Q: What does HSEsol give for Cr3Co (space group Pm-3n) (+1.6% uniaxial strain along [001])?
A: The DOS within ~0.2 eV of E_F is 0.395 states/eV per atom, the degree of spin polarisation around E_F is 43.34 % and the maximum atom-resolved spin moment is 1.914 Bohr magnetons.

Q: What does LDA give for Y5O (space group R-3m, no. 166)?
A: The DOS within ~0.2 eV of E_F is 0.964 states/eV per atom.